Simulation summary

* Ga4Ni4SiGe in C2/m, monoclinic: SOGGA ΔEf -0.46 eV/atom
* In5P2AsSb2 in R3m: HSE06 hybrid DFT ΔEf -0.25 eV/atom
* LaIrAl6 intermetallic in P4/mmm, tetragonal: DFT-LDA ΔEf -0.54 eV/atom
* rubidium silver fluoride (RbAgF2) in R-3m, rhombohedral: DFT (PBEsol) ΔEf -1.75 eV/atom
* tungsten phosphide (WP4) in C2/c, monoclinic: DFT (PBEsol) ΔEf -0.32 eV/atom
* platinum oxide (Pt3O8) in R-3, rhombohedral: DFT (PBEsol) ΔEf -0.28 eV/atom
* La2Ge2S3OCl2 in Pm, monoclinic: HSE06 hybrid DFT ΔEf -1.72 eV/atom
* Hg2PbSSe2 in P3m1: HSE06 hybrid DFT ΔEf -0.31 eV/atom
* AlGa3P3As in Pmm2, orthorhombic: r2SCAN meta-GGA ΔEf -0.55 eV/atom
* IrRhZnGa intermetallic in F-43m, cubic: vdW-DF2 ΔEf -0.37 eV/atom
* W6PtAl intermetallic in Pm-3, cubic: optPBE-vdW ΔEf -0.04 eV/atom
* Cd6S5Te in P3m1, trigonal: MS2 (remark: doubtful: it includes the strain energy of another functional's geometry) ΔEf -0.59 eV/atom
* ordered AlP0.8Sb0.2 in I-4m2, tetragonal: vdW-DF3-opt2 ΔEf -0.52 eV/atom
* In2GeTe in I-42d, tetragonal: r2SCAN meta-GGA ΔEf -0.25 eV/atom
* CdHg3Zn2Se6 in P1: vdW-DF-C09 (remark: doubtful: it includes the strain energy of another functional's geometry) ΔEf -0.36 eV/atom
* hafnium gallium antimonide (Hf2GaSb3) in P-4m2, tetragonal: HSE06 hybrid DFT ΔEf -0.56 eV/atom